| Formula | Symmetry | Theory | Result |
|---|---|---|---|
| ScC | Pnma | r2SCAN | stiffness coefficient c44 95.6 GPa; stiffness coefficient c55 101 GPa; stiffness coefficient c66 95.3 GPa |
| LaYCrN4 | P21/m | r2SCAN | electron DOS mass m_de 3.1 m₀; conduction-band effective DOS at 300 K 1.4e+20 cm^-3; energy separation between the two lowest conduction bands 0.40 eV; hole eff. mass 1.6 m₀; m_dh* 2.9 m₀; effective density of states at the valence band edge at 300 K 1.3e+20 cm^-3 |
| CsAgO | I4/mmm | r²SCAN+rVV10 | average Bader volume per Cs atom 35.7 Å^3; average Bader volume per Ag atom 27.1 Å^3; average Bader volume per O atom 14.7 Å^3 |
| Mg14NiSn | P-6m2 | r2SCAN | formation energy per atom 0.00 eV/atom |
| Gd3Ni | Pnma | r2SCAN | local magnetic moment on Ni -0.11 Bohr magnetons |
| BiF4 | I4/mmm | r²SCAN+rVV10 | effective mass of holes in the a–b plane 1.2 m₀ |
| Pt4AuZn10 | R-3m | r2SCAN | Re ε_r at 633 nm wavelength -20; imaginary dielectric function ε_2(633 nm) 14 |
| AgCuHgI4 | P222 | r²SCAN+rVV10 | VB1–VB2 splitting 0.00 eV |
| NiFeO(PO4) | Pnma | HSE06 | calculated min. direct gap 3.56 eV |
| Y4IrGe3 | Pmm2 | r2SCAN | Drude plasma frequency 2.69 eV; √⟨v_F²⟩ 3.14 ×10⁵ m/s; figure of merit ρ_0λ 23.6 ×10⁻¹⁶ Ω m²; ω_p,min 1.50 eV; largest principal plasma frequency 3.61 eV; ρλ product along the best axis 14.8 ×10⁻¹⁶ Ω m² |
| Sc5HfAg4 | P4/mmm | r2SCAN | L* 71; CIE a* 7; CIE b* -1; chroma in the CIE L*a*b* colour space 7 |
| ScFePt6 | P4/mmm | r2SCAN | shear modulus μ 97.6 GPa; Young's modulus (Y) 257 GPa; Poisson's ratio ν 0.32; mass density 17.3 g cm⁻³; bulk modulus −V(∂P/∂V) 232 GPa; elastic anisotropy (universal index) 0.42 |
| La3Sc4Ga4 | Immm | r2SCAN | formation energy per atom -0.53 eV/atom |
| CaNb10O18 | Pc | r2SCAN | ⟨q_Bader⟩(Ca) 1.68 e; ⟨q_Bader⟩(Nb) 2.10 e; ⟨q_Bader⟩(O) -1.26 e |
| CaLaAgTe3 | P21/m | r²SCAN+rVV10 | Pugh ratio (K/G) 1.86; P-wave velocity V_P 3.45 km/s; transverse sound velocity 1.93 km/s; v_m 2.15 km/s; θ_Debye 203 K; minimum lattice thermal conductivity κ_min 0.41 W/(m·K) |
| W4Cr3 | P6/mmm | r2SCAN | first-neighbor distance r(Cr–Cr) 2.39 Å; first-neighbor distance r(W–W) 2.46 Å |